Computed values

r2SCAN+rVV10 run on Ba10CuB5N12 [Imma], neutral Ba vacancy (remark: unsure) finished: change in net magnetic moment per vacancy = 0.00 μB
r²SCAN run on CaLuHfN3 [P3_112], neutral missing nitrogen atom finished: change in net magnetic moment per vacancy = 0.00 μB
r²SCAN run on Ca4Ga2As2S3 [R-3m], neutral S vacancy finished: change in net magnetic moment per vacancy = 0.00 μB
r²SCAN run on Zn23Be2S24 [Cm], neutral missing zinc atom finished: change in net magnetic moment per vacancy = 0.00 μB
r2SCAN+rVV10 run on Li3VO4 [I-42m], neutral missing oxygen atom finished: change in net magnetic moment per vacancy = 0.00 μB
r²SCAN run on CaInN [P4/nmm], neutral missing nitrogen atom finished: change in net magnetic moment per vacancy = 0.00 μB
r²SCAN run on NiRu [Pmmn], neutral missing nickel atom finished: change in net magnetic moment per vacancy = 1.12 μB
r2SCANh run on ordered Ga0.5Al0.5BO3 [R-3], neutral missing oxygen atom finished: change in net magnetic moment per vacancy = 0.00 μB
r2SCAN+U run on Sr2HfTiO6 [P21/c], neutral O vacancy finished: change in net magnetic moment per vacancy = 2 μB
r2SCAN+rVV10 run on Sr3MgCdSb2Te2 [P3m1], neutral Te vacancy finished: change in net magnetic moment per vacancy = 0.00 μB
r²SCAN run on ZrPdSi [Pnma], neutral Zr vacancy finished: change in net magnetic moment per vacancy = 0.00 μB
r²SCAN run on Pr2PdSnO7 [Imma], neutral O vacancy (remark: 4f moments left out) finished: change in net magnetic moment per vacancy = 0.00 μB
r²SCAN run on TbSiSe3 [R-3], neutral missing terbium atom (remark: 4f moments left out) finished: change in net magnetic moment per vacancy = 1 μB
r²SCAN run on Ca15PoS14 [P-3m1], neutral missing sulfur atom finished: change in net magnetic moment per vacancy = 0.00 μB
r²SCAN run on KHf2N3 [P6_3/mmc], neutral missing nitrogen atom finished: change in net magnetic moment per vacancy = 0.96 μB
r²SCAN run on ordered Mg0.75Zn0.25O [Pm-3m], neutral missing oxygen atom finished: change in net magnetic moment per vacancy = 0.00 μB
r²SCAN run on AgInSnSe2S2 [Imma], neutral Ag vacancy finished: change in net magnetic moment per vacancy = 0.00 μB
r²SCAN run on Y2AgGa [Fm-3m], neutral Ga vacancy finished: change in net magnetic moment per vacancy = 0.00 μB
r²SCAN run on Th3AsN3 [R-3], neutral missing nitrogen atom (remark: unsure) finished: change in net magnetic moment per vacancy = 0.00 μB
r2SCAN+rVV10 run on Li3Tl2Cd6InTe4Se8 [P2], neutral Cd vacancy finished: change in net magnetic moment per vacancy = 0.00 μB
r2SCAN+rVV10 run on Ba2PdI2 [P-3m1], neutral missing iodine atom finished: change in net magnetic moment per vacancy = 1 μB
r²SCAN run on VRe3N2 [P-6m2], neutral missing nitrogen atom finished: change in net magnetic moment per vacancy = 0.00 μB
r²SCAN run on Si39C41 [P-42m], neutral missing silicon atom finished: change in net magnetic moment per vacancy = 0.00 μB
r²SCAN run on orthorhombic perovskite BaHfS3, neutral missing sulfur atom finished: change in net magnetic moment per vacancy = 0.00 μB
r²SCAN run on ordered In0.8Al0.2N [P2_1], neutral missing nitrogen atom finished: change in net magnetic moment per vacancy = 0.00 μB
r²SCAN run on Li23Zr12N23 [R3], neutral missing nitrogen atom finished: change in net magnetic moment per vacancy = 1 μB
r²SCAN run on TiCdAl2As4 [I-4], neutral missing cadmium atom finished: change in net magnetic moment per vacancy = 2 μB
r2SCAN+U run on BaNiO3 [R-3m], neutral O vacancy finished: change in net magnetic moment per vacancy = 2 μB
r²SCAN run on CaBe2N2 [I4/mcm], neutral missing nitrogen atom finished: change in net magnetic moment per vacancy = 0.00 μB
r²SCAN run on MnPt5 [Cmmm], neutral missing manganese atom finished: change in net magnetic moment per vacancy = -6 μB
r²SCAN run on Hf3SnO2(AsO4)4 [C2/m], neutral missing oxygen atom finished: change in net magnetic moment per vacancy = 0.00 μB
r2SCAN+rVV10 run on Ba5PtSe4 [I4/m], neutral missing selenium atom finished: change in net magnetic moment per vacancy = 0.00 μB